Computed values

- gaseous Rh(NH2)2, name: diamidorhodium: CCSD(T)//ωB97X-D3(BJ) (remark: not checked against measurements; this method's vertical and adiabatic electronic energies are in an impossible order, so at least one is poor) vertical electron affinity 1.27 eV
- gaseous Mn(OH)(CO)3, name: tricarbonyl(hydroxo)manganese: CCSD(T)//ωB97X-D3(BJ) (remark: not checked against measurements; spin-contaminated) vertical electron affinity 0.90 eV, adiabatic electron affinity 1.47 eV, anion vertical detachment energy 1.98 eV
- gaseous VCl3(NiPr2), name: trichloro(diisopropylamido)vanadium: ωB97M-V//ωB97X-D3(BJ) (remark: not checked against measurements) vertical electron affinity 2.51 eV, adiabatic electron affinity 3.07 eV